monoclinic Pt7CaBa2B2 (C2/m, monoclinic), neutral v_B defect, 36-atom supercell, referenced to the pure elements / rev-vdW-DF2 (remark: doubtful: it includes the strain energy of another functional's geometry) / defect formation enthalpy ΔHf: 1.19 eV